DFT results

With PET-OMAD-S (machine-learned potential), we obtain for cubic ordered CdTe$_{0.75}$Se$_{0.25}$ (P$\bar{4}$3m, no. 215) (-1.5% equibiaxial strain in (111)) a mean atomic volume of 32.1 Å³/atom.